First-principles data

Task: estimate the PBEsol result for beta-molybdenum digermanide (space group I4/mmm, no. 139).
Answer: unit-cell edge length a 3.297 Å, lattice constant c 8.190 Å, mass per unit volume 9.000 g/cm³, avg. NN distance r_NN 2.666 Å and closest atom–atom distance 2.658 Å
In the lab, it shows a = 3.313, c = 8.195 Å (β, X-ray diffraction) and a density of 8.91 g/cm³ (β, MoSi2 type, calculated from X-ray cell).

Task: estimate the PBE result for neutral interstitial La in ThCr2Si2-type LaPd₂As₂ (supercell size: 25 atoms, reference: pure elements).
Answer: defect formation energy 2.70 eV

Task: estimate the PBE result for N-site C (site 2 of 4) in Mg₂GeSiN₄ (space group Pc, no. 7) (1/16 substitution).
Answer: unit-cell edge length a 5.125 Å, b-axis length 6.615 Å, lattice constant c 5.468 Å, mean distance between the dopant and its 4 nearest neighbours 2.061 Å and change in average atomic volume 1.082 %

Task: estimate the PBEsol result for In₃PSb₂(112̄0) (space group P3m1, no. 156) (8.9 Å thick film).
Answer: IP 4.77 eV